DFT results

- two-step (AB) thermal ALD of Ru on single-crystal Ru(0001), A = RuOF4, B = Zn(C2H5)2, doses: 10 Pa for 2 s then 100 Pa for 10 s, with 5 s purges: a mean-field microkinetic model on optB88-vdW//rev-vdW-DF2 (worse than guessing on published processes) (remark: this model missed its lab check; no growth of Ru, with solid C favoured; that may be false, as this functional puts deposition too far uphill) net growth per cycle (GPC) of Ru at 100 °C 0.00 atoms/nm², net growth per cycle (GPC) of Ru at 300 °C 0.049 atoms/nm²
- wurtzite AlN (P63mc), As replacing Al (As(Al)), μi = μi(pure element) for every species: HSE06 (remark: not checked against measurements) E_form (EF at midgap) 5.63 eV, ground-state defect charge for EF − EV = Eg/2 2 e, ΔEf(q = +2) with the Fermi energy at the VBM 0.04 eV, ΔEf(q = 0) with the Fermi energy at the VBM 6.56 eV, ΔEf(q = -2) with the Fermi energy at the VBM 15.67 eV, ΔEf(q = -4) with the Fermi energy at the VBM 26.75 eV
- amorphous Al2O3 with 7.2 OH per 100 Å² of surface, reaction OH* + HexSH → C6H13S* + H2O (HexSH = hexanethiol), 1.11 nm² of surface per supercell: optB88-vdW//r2SCAN+rVV10 (remark: not checked against measurements; one patch of a glass that a learned potential made; the product isn't quite the equation's; the slab has a lower form) overall reaction energy, separated reactants to separated products -0.32 eV
- gas-phase reaction BMe2(hmds) → BMe2 + hmds, hmds: bis(trimethylsilyl)amido: PBE0-D3(BJ) length of the B-N bond to the dissociating ligand before dissociation 1.433 Å, total Mayer-Wiberg bond order to the leaving ligand 1.26, compliance-based force constant of the bond that breaks 516 N/m, atoms-in-molecules (AIM) charge on the leaving ligand in the reactant -0.73 e, bond snapping energy (electronic, unrelaxed fragments) 569 kJ mol⁻¹
- gas-phase reaction HN(CH3)2 + Si(OH)(OSiH3)3 → H2O + Si(OSiH3)3(N(CH3)2), second reactant: a molecular model of a lone silanol; surface modeled: silica: PW6B95-D3(BJ)//ωB97X-D3(BJ) (remark: not checked against measurements) ΔH_rxn at 298 K 39.4 kJ mol⁻¹
- diamond cubic Si, substitutional Cu dopant (Cu(Si)), charge +1, spin 1, about C3v symmetry, nucleus: Si with 3 Si at 2.34 to 2.38 Å and 1 Cu at 2.35 Å, 2.35 Å from the atom with the most spin, mean of 3 alike: r2SCAN on HSE06 geometries (remark: the ground state is unsure) ∫(ρ↑ − ρ↓) dV over the atom's Voronoi cell 0.216 electrons
- aqueous-phase reaction between HCl and SiH(SiH3)3 forming SiHCl(SiH3)2 and SiH4, 1 M undissociated species in pure water, implicit solvent only: ωB97M-V/SMD//B3LYP-D4 (remark: checked against only a few measurements) ΔG_rxn at 25 °C -77.0 kJ mol⁻¹, reaction electronic energy -73.9 kJ mol⁻¹
- cobalt atom replacing hafnium in a free-standing 1T-HfS2 monolayer: r2SCAN+rVV10 (remark: not checked against measurements) formation energy when neutral (from hcp Co and hcp Hf) 5.76 eV